{"compound": "vacuum-separated Hf₀.₅Zr₀.₅O₂ (100) slab containing 6 cation planes and constructed from the nonpolar orthorhombic structure (space group Pbcn)", "system": "indexed with a = 4.9 Å, b = 5.7 Å, c = 5.2 Å, alternating Hf/Zr planes, -1.5% in-plane biaxial strain, unpassivated", "method": "r2SCAN+rVV10", "remark": "not checked against measurements; it may have no barrier to the lower form; only metastable", "mid-film cation–anion polar displacement (in-plane magnitude) [Å]": 0.070, "mid-film cation–anion polar displacement (out-of-plane magnitude) [Å]": 0.017}
{"compound": "free-standing (1̄01) slab of monoclinic (P21/c) ZrO₂ with 6 cation layers", "system": "unpassivated", "method": "r2SCAN+rVV10", "remark": "not checked against measurements", "mid-film cation–anion polar displacement (in-plane magnitude) [Å]": 0.064, "mid-film cation–anion polar displacement (out-of-plane magnitude) [Å]": 0.000}